Computed values

sphalerite-type CdTe, Pb substitutional on Cd, charge 0, atom: Te with 3 Cd at 2.83 Å and 1 Pb at 3.10 Å, 3.1 Å from the defect / HSE06 ΔSCF on r2SCAN geometries (remark: such values missed their lab check, which had only other elements) / Te 3d BE shift vs. pristine crystal -0.25 eV